Task: estimate the r2SCAN result for Sr2SSe (R-3m).
Answer: bulk modulus 48 GPa

Q: What does MACE-MPA-0 (machine-learned potential) give for AlAu2Cd (P4/mmm) (remark: doubtful: it relaxed to a cell whose proportions differ from the given one's by over 8%)?
A: The bulk modulus is 101 GPa.

Task: estimate the PBEsol result for AgNiCa (Imma).
Answer: bulk modulus 84 GPa

Task: estimate the PET-OMat-S (machine-learned potential) result for Pd2YCa (P4/mmm).
Answer: bulk modulus 60 GPa

Q: What does PET-OMat-S (machine-learned potential) give for TiZrV2N4 (P3m1)?
A: The bulk modulus is 210 GPa.

Task: estimate the optPBE-vdW result for RbMg4PAs2 (P4/mmm).
Answer: bulk modulus 30 GPa

Task: estimate the PET-OMat-S (machine-learned potential) result for SrInP (P3m1).
Answer: bulk modulus 38 GPa

Q: What does PBEsol give for InNi9Sb2 (P-3m1)?
A: The bulk modulus is 191 GPa.